Compound & Space group & Method & D(E$_{F}$) [per eV per atom] \\
\hline
Ga$_{2}$Cu$_{3}$Ca$_{2}$ & C2/m & DFT-r2SCAN & 0.39 \\
BaPb & Cmcm & DFT-r2SCAN & 0.28 \\
Sn$_{2}$Ba & I4$_{1}$/amd & DFT-r2SCAN & 0.46 \\
MgNi6Al8 & R-3 & DFT-r2SCAN & 0.27 \\
Ru$_{3}$VNb$_{2}$ & Pmma & DFT-r2SCAN & 0.68 \\
Zn$_{6}$Au$_{5}$Pd & Cmmm & DFT-r2SCAN & 0.25 \\
Pd$_{3}$CaB & Cmcm & DFT-r2SCAN & 0.49 \\
Ti4Nb5In2 & C2/m & DFT-r2SCAN & 0.87 \\
SnGaY$_{4}$ & C2/c & DFT-r2SCAN & 0.57 \\
Ni$_{6}$La$_{6}$P$_{17}$ & I$\bar{4}$3m & DFT-r2SCAN & 0.21 \\
beta-Zn$_{2}$BaAs$_{2}$ & I4/mmm & DFT-r2SCAN & 0.007 \\
BiSnAu$_{2}$Ba & P2$_{1}$/m & r2SCAN+rVV10 & 0.34 \\
IrHoSi$_{3}$ & I4mm & DFT-r2SCAN & 0.24 \\
InCu$_{4}$ & Imma & DFT-r2SCAN & 0.30 \\
In$_{2}$Au$_{8}$Sb & P$\bar{1}$ & DFT-r2SCAN & 0.30 \\
GaCuTiGe & P4/nmm & DFT-r2SCAN & 0.54 \\